Computed values

dissociation of aqueous [TaO(C₂H₄NO₂)₂(OH)(H₂O)] into H⁺ and [TaO(C₂H₄NO₂)₂(OH)₂]⁻, ligand, in any protonation state: glycinate | DLPNO-CCSD(T)/CBS//B3LYP-D4 plus ωB97M-V/SMD solvation with no outer waters and a literature proton hydration energy (remark: the same calculation in ωB97M-V/SMD missed its lab check; the method's mean absolute error on like measurements is 4.4 log units) | pK_a at 25 °C 10.0
Cl-terminated Ge(100)-(2×1), one Cl per dimer atom, etch step (*Ge)GeCl3 + Br(g) → *Ge• + GeBrCl3(g) (Br• breaking the last Ge-Ge back bond; once the site has reacted with 2 Cl2), 1.28 nm² supercell | transition-state theory on rev-vdW-DF2//r²SCAN+rVV10 (remark: r2SCAN+rVV10 missed its lab check on barriers; includes the strain of a crowded layer; semilocal DFT tends to lower or remove radicals' barriers; without the halogen atom's spin-orbit coupling) | log10 of the pseudo-first-order rate constant in s⁻¹ per free site, from the gas at 1 Torr and 25 °C 4.8 | log10 of the pseudo-first-order rate constant in s⁻¹ per free site, from the gas at 1 Torr and 250 °C 4.5 | log10 of the pseudo-first-order rate constant in s⁻¹ per free site, from the gas at 1 Torr and 600 °C 4.4
α-cristobalite SiO2(101) with 4.9 single silanols per nm², band of the bend of OH bonded to Hf (the higher in wavenumber of 2 such; one mode per cell) at the reacting site after the step O-Hf(NEtMe)(OH)2* + H2O → O-Hf(OH)3* + HNEtMe (earlier: Hf(NEtMe)4 binds at O-H and loses NEtMe as HNEtMe, then H2O replaces the grafted group's NEtMe with OH, releasing HNEtMe (twice)), 1.6 nm² cell | PBEsol (remark: not checked against measurements; the product may have lower forms; less sure, as it couples to atoms that were held) | integrated IR absorption intensity per cell, polarised along the surface normal 13 km/mol
surface step CCCCC* → CCC* + C2* on aluminum/copper-terminated η2-CuAl(001), cell axes b < c < a | RPBE//rev-vdW-DF2 (remark: the barrier may be far too high, as the path may not begin at the reactant's lowest pose) | reaction barrier measured from the adsorbed reactant 1.96 eV
amorphous Ga-Zn oxide (Ga:Zn = 1:5), O atom (bonded to 3 Zn; 3.19 Å from the defect) at interstitial H (charge -1; as H on metal; nearest metals Zn at 1.6 Å, Zn at 1.8 Å, Zn at 3.1 Å, Zn at 3.2 Å and Ga at 3.3 Å) | LAK on r²SCAN geometries (remark: such values missed their lab check; a learned potential made the glass; usually not the lowest form at this charge) | C_Q(¹⁷O) 4.56 MHz
gaseous BEt, name: ethylboron | binary-encounter-Bethe (BEB) theory on G0W0 levels//ωB97X-D3(BJ) (remark: not checked against measurements) | electron impact energy at maximum σ_ion 68 eV
monoclinic ZrO₂, carbon replacing oxygen (C(O)), O sublattice position coordinated by 3 Zr atoms, mean separation 2.09 Å, total spin magnetization 2 μB (charge state +2), 1 μB (charge state +1), metastable state of the +2 defect | r²SCAN (remark: one charge is never the lowest (negative U); the host also self-traps holes; such barriers missed their lab check, and real ones can be far lower) | classical h⁺ capture barrier (CCD curve crossing, q_initial = +1) 0.31 eV | hole capture barrier from Marcus theory (initial charge state +1) 0.32 eV
AlN (P6₃mc), ordered alloy with boron at a site fraction x = 1/4 on the aluminum sublattice, Al₃BN₄ on the wurtzite lattice, uncharged Cm cell, B filling entire (0001) planes, pure shear on (101̄0) toward [1̄21̄0], all other stresses held at zero | PBEsol (remark: the cell distorts with no load, and only one orientation of that was followed; B has broken a bond, so the cell is no longer wurtzite) | shear stress based on instantaneous area at a shear strain γ of 19.2% 10.1 GPa | shear stress based on instantaneous area at a shear strain γ of 21% 10.0 GPa | shear stress based on instantaneous area at a shear strain γ of 24.5% 8.96 GPa
bixbyite In₂O₃ (Ia3̄), selenium replacing oxygen (Se(O)), net charge +4, off-centre Se in the optimised geometry, akin to an interstitial with an adjacent vacancy | r²SCAN | on-site IFC of Se (softest axis) 8.6 eV/Å² | intermediate principal on-site spring constant k_mid of selenium 23.4 eV/Å² | on-site force constant of Se along the stiffest direction 28.8 eV/Å²
N on O's site with added H near the interface of amorphous Al2O3 on bixbyite In2O3(001), 2.5 Å into the bixbyite In2O3 from interface 1 | HSE06 (remark: one site in one model; includes a wider rearrangement of the stack; an unsure charge correction; the passivant doesn't stay bonded at the defect; its depth differs with its charge; not checked against measurements) | ΔE_rxn of passivation at EF = (Ec + Ev)/2 of bixbyite In₂O₃ (reference: H₂ molecules, negative = exothermic) -1.77 eV
Ta2N (P-31m), Ge on N's site, the lowest of the inequivalent sites, rich limits set by the pure elements or spontaneous vacancies, ignoring other compounds | RPBE on r²SCAN geometries (remark: not checked against measurements) | defect formation energy of dissolved Ge, Ta-rich chemical potentials, bulk Ge reference 3.12 eV | defect formation energy of dissolved Ge, N-rich chemical potentials, bulk Ge reference 5.47 eV
TiSi (Pnma), sulfur interstitial defect (Sᵢ), most stable position, S coordination: 4 Ti + 4 Si | r²SCAN | shortest sulfur-titanium distance 2.23 angstrom | shortest sulfur-silicon distance 2.44 angstrom | separation of the sulfur atom from the closest ideal S-neighboring titanium lattice site 1.96 angstrom
heavily doped β-Ga₂O₃ (C2/m) in which P occupies 1.67% of the Ga positions (N_P = 6.3×10²⁰ cm⁻³), periodic array of neutral dopants, site beside 4 O, at the undoped r2SCAN lattice, a competing form, site symmetry m | r²SCAN (remark: not checked against measurements) | energy relative to the preferred form with site symmetry m 0.45 eV | interatomic distance from P averaged over its first nearest neighbors (1NN) 1.833 angstrom | min. NN distance of P 1.624 angstrom | max. P NN distance 2.350 angstrom | off-centre displacement of phosphorus 0.28 angstrom
GaP, defect pair of a phosphorus vacancy defect and a hydrogen interstitial defect (Vac(P)–Hᵢ), charge -1, Cs symmetry, local vibrational mode: the 2nd highest of 3, a bend or wag of H across its bond to Ga | r²SCAN | KE(defect H)/KE(mode) 0.93 | angle of the mode eigenvector to a ⟨110⟩ axis at the defect's hydrogen atom 0 deg
the aqueous oxidation of the Ge-Ge bond of Ge(OGeH3)2(GeH3)-GeH3 (a cluster model of germanium under its native oxide) by HO2⁻, 3 further explicit waters, etchant at 1 mol/L, multistep oxidation | B3LYP-D4/C-PCM (remark: this method missed its lab check; ωB97M-V's barriers for Ge and SiGe are far above those from measured etch rates) | free energy rise between the two structures that determine the ωB97M-V barrier (25 °C) 61.6 kJ/mol
a-InGaO (In:Ga = 1:5), O atom (bonded to 3 Ga; 4.00 Å from the defect) at an O vacancy (charge 0; the missing O was bonded to 2 In and 2 Ga; nearest metals Ga at 1.0 Å, Ga at 2.2 Å, In at 2.2 Å, In at 2.8 Å and Ga at 3.2 Å) | r²SCAN (remark: not checked against measurements; a learned potential made the glass; with the core hole its sign may differ) | O 1s binding energy shift in the initial-state approximation, relative to the O mean in the pristine film 0.56 eV | defect-induced initial-state shift in the O 1s binding energy of the same atom 0.44 eV
HfO₂(1̄11) (monoclinic, fluorinated, F coverage 18.3 nm⁻²), C atom (bonded to 3 H and C; one of 3 alike) of intact adsorbed dicobalt hexacarbonyl tert-butylacetylene, θ = 0.76 nm⁻² | r²SCAN on r²SCAN+rVV10 geometries (remark: the surface is metastable, as it has a lower form; a bond of the surface opens; less sure, as electrons probably drifted into a level that the hole pulls down) | Bader charge on core-ionised C, counting the hole's positive charge -1.06 e | Bader electron gain ΔN of the adsorbate in response to core ionization (overestimates the transferred charge) 0.04
interstitial H in a non-crystalline In-Sn-Zn mixed oxide (In:Sn:Zn = 4:1:1 by moles of metal), average over sites, Fermi energy at the conduction band bottom, with respect to ½H₂ | HSE06 (remark: a learned potential made the glass; not checked against measurements; some of its traps are shallow in r2SCAN, and may ionise in a larger cell) | formation energy in charge state -1 0.97 eV
gas-phase adduct of YCl₃ with HI preceding protonolysis to YCl₂I and HCl, 2S+1 = 1 | r²SCAN-D4//ωB97X-D3(BJ) (remark: not checked against measurements) | relative enthalpy at 298 K (vs. separated reactants) -52.6 kJ/mol
Be at the Σ5 (310)[001] symmetric tilt grain boundary in bcc Mo, substituting on the most open Mo site, one solute atom per 0.78 nm² | r²SCAN (remark: this method missed its lab check) | energy change on moving the solute from a substitutional site in bulk Mo to the segregation site 0.07 eV
8-formula-unit perovskite CaTiO₃ cell containing 1 Zn in place of Ti and 1 vacant O site, most favorable arrangement found, cell and ions relaxed, space group P1, referred to pseudo-cubic axes a ≤ b ≤ c | PBEsol on r²SCAN+rVV10 geometries (remark: not checked against measurements) | average zinc Born charge along a 2.98 e | site-averaged b-axis Born effective charge of zinc 1.56 e | site-averaged BEC of Zn along c 3.02 e | average oxygen Born charge along a -2.93 e | site-averaged b-axis Born effective charge of oxygen -2.83 e | site-averaged BEC of O along c -2.92 e
ordered Hf₀.₅Zr₀.₅O₂ (Pc), defect pair of yttrium replacing zirconium and yttrium replacing zirconium (Y(Zr)–Y(Zr)), polar orthorhombic phase, Hf and Zr in alternate (001) planes, charge -1, spin 1/2, about C1 symmetry, nucleus: O with 2 Hf at 2.05 to 2.25 Å and 1 Zr at 2.18 Å, 2.38 Å from the atom with the most spin | DD-PBE0 on HSE06 geometries (remark: this charge is never the stable one) | isotropic hyperfine parameter a for ¹⁷O -32.4 MHz | ¹⁷O dipolar hyperfine coupling T (A∥ = a_iso + 2T) -40.1 MHz | ¹⁷O nuclear quadrupole coupling e²Qq/h -3.85 MHz | Voronoi spin population of the atom 0.244 electrons
protonolysis reaction SnCl₂(g) + HI(g) → SnClI(g) + HCl(g) | transition-state theory with Eckart tunneling on ωB97M-V//ωB97X-D3(BJ) (remark: this method missed its lab check on rates; overstated, as the saddle lies below the reactants) | log10 k at 100 °C (high-pressure limit, k in cm³ molecule⁻¹ s⁻¹) -13.0 | log10 k at 200 °C (high-pressure limit, k in cm³ molecule⁻¹ s⁻¹) -13.0 | log10 k at 300 °C (high-pressure limit, k in cm³ molecule⁻¹ s⁻¹) -13.0 | log10 k at 400 °C (high-pressure limit, k in cm³ molecule⁻¹ s⁻¹) -12.9
the reaction Rh(CH2CHCH2)(CO)2* → Rh(CH2CHCH)(CO)2* + H* on Si-terminated MnP-type RhSi(011) (axes b < a < c) precovered with 3.8 N(CH3)2 per nm², 1.58 nm² cell | RPBE//rev-vdW-DF2 | transition-state level on the energy profile, with the gas-phase reactant as zero 2.79 eV | TS energy shift, covered minus clean surface, gas-referenced 2.61 eV
bilayer of BiTeCl (Te-Bi-Cl from the bottom) on BiTeCl (Cl-Bi-Te from the bottom) with its upper layer shifted 5/6 of the cell's long diagonal from AcB BaC stacking, sites lettered from the bottom, anions in capitals, AcB CbA is at 1/3 | r²SCAN+rVV10 (remark: not checked against measurements) | energy relative to AcB CbA stacking 55.48 meV per unit cell | vertical separation between the closest atomic planes of neighboring layers 3.806 angstrom
α-Ga₂O₃ (R-3c) doped with Nb on 3.12% of the Ga sites (1.3×10²¹ cm⁻³), periodically doped with neutral impurities, r2SCAN cell parameters from before doping, excluding SOC | TASK on r²SCAN geometries (remark: not checked against measurements) | theoretical average majority-spin Nb d-level energy in the gap above the valence-band edge 4.48 eV | theoretical minimum energy of the spin-majority Nb d level in the band gap, measured from the valence band maximum 4.47 eV | theoretical upper edge of the majority-spin niobium d level in the band gap above the valence-band maximum 4.49 eV | occupation of the Nb d level in the gap, majority spin 100 % | Nb-projected weight of the spin-majority Nb d gap state 80 %
bare Al(111), Sn atom (in C6H18N3Sn; bonded to 3 N, and to 2 Al of the surface) of reacted Sn(NMe2)4 (split into C6H18N3Sn (on Al) and C2H6N (on Al)), coverage 0.91 per nm² | RPBE ΔSCF on r²SCAN+rVV10 geometries (remark: not checked against measurements; other products may be lower) | core-level Sn 3d5/2 binding-energy shift (relative to Sn bonded to 4 N in gaseous Sn(NMe2)4, after adding the adsorbate-free surface's work function) -2.38 eV
amorphous GeO₂ network, one H2 molecule, min.-energy site, 1 cell, d(center–nearest atom) = 2.72 Å in pristine glass, min. contact d(H···O) = 2.52 Å | PBE0-D3(BJ) on r²SCAN+rVV10 geometries (remark: not checked against measurements; a learned potential made the glass) | incorporation energy relative to the isolated gas species (negative if bound) -0.14 eV
gas-phase GeH₄ activation by Rh(CH₂CHCH₂)(CO) through oxidative addition to yield RhH(CH₂CHCH₂)(GeH₃)(CO) | collision theory for hard spheres 5 Å across (remark: not checked against measurements; no saddle was found, and the real rate may be far lower; may be far slower at low pressure) | upper bound on log10(k∞/cm³ molecule⁻¹ s⁻¹) at 100 °C -9.5 | upper bound on log10(k∞/cm³ molecule⁻¹ s⁻¹) at 200 °C -9.5 | upper bound on log10(k∞/cm³ molecule⁻¹ s⁻¹) at 300 °C -9.4 | upper bound on log10(k∞/cm³ molecule⁻¹ s⁻¹) at 400 °C -9.4
the reaction ScCp3(g) + 3/2 [AlI3]2(g) + 6 H2(g) → Al3Sc(s) + 3 CpH(g) + 9 HI(g) | r²SCAN+rVV10//rev-vdW-DF2 (remark: this method missed its lab check, putting depositions too far uphill) | E_elec(products) − E_elec(reactants) 11.89 eV | reaction free energy at 200 °C with each gas at 1 bar 8.90 eV | reaction free energy at 300 °C with each gas at 1 bar 8.31 eV | reaction free energy at 400 °C with each gas at 1 bar 7.75 eV
amorphous oxide with a metal composition of In:Ga:Zn = 2:3:1, Ga atom (bonded to 4 O; 2.90 Å from the defect) at interstitial H (charge +1; as a hydroxyl; nearest metals Ga at 2.4 Å, Ga at 2.5 Å, Ga at 2.9 Å, Ga at 2.9 Å and In at 3.4 Å) | r²SCAN (remark: not checked against measurements; a learned potential made the glass; without the cell's charged background, about 0.2 eV higher per unit of positive charge; with the core hole its sign may differ) | Ga 1s binding energy shift in the initial-state approximation, relative to the Ga mean in the pristine film 0.34 eV | defect-induced initial-state shift in the Ga 1s binding energy of the same atom 0.16 eV
gas-phase reaction Mo(CO)5(CNMe) → Mo(CO)4(CNMe) + CO, CNMe: methyl isocyanide | a collision-limit estimate on r²SCAN-D4//PBE0-D3(BJ) (remark: not checked against measurements) | log10 of an upper bound on the high-pressure rate constant in s⁻¹ at 200 °C -0.3 | log10 of an upper bound on the high-pressure rate constant in s⁻¹ at 300 °C 3.0 | log10 of an upper bound on the high-pressure rate constant in s⁻¹ at 400 °C 5.3